DFT results

a-InGaZnO4 model prepared by cooling at 3 K/ps, O atom (bonded to 1 In and 2 Zn; 3.37 Å from the defect) at interstitial H (charge -1; as a hydroxyl; nearest metals Ga at 2.4 Å, Zn at 2.5 Å, Zn at 2.9 Å, Zn at 2.9 Å and Ga at 3.1 Å); r2SCAN (remark: such values missed their lab check; a learned potential made the glass; metals trap two of the electrons, and in HSE06 such forms are almost never as stable as charge +1; the sign means little, as η is near 1); nuclear quadrupole coupling constant C_Q of ¹⁷O: 3.96 MHz; EFG tensor asymmetry: 0.93
amorphous indium gallium zinc oxide with an atomic ratio of In:Ga:Zn = 1:3:2, O atom (bonded to 1 In, 1 Ga and 1 Zn; 3.38 Å from the defect) at an O vacancy (charge +2; the missing O was bonded to 2 In, 1 Ga and 1 Zn; nearest metals Ga at 2.1 Å, In at 2.3 Å, Zn at 2.5 Å, In at 2.7 Å and Ga at 3.6 Å); HSE06 on r2SCAN geometries (remark: such values missed their lab check; a learned potential made the glass; includes a lasting rearrangement of the glass); nuclear quadrupole coupling constant C_Q of ¹⁷O: 5.67 MHz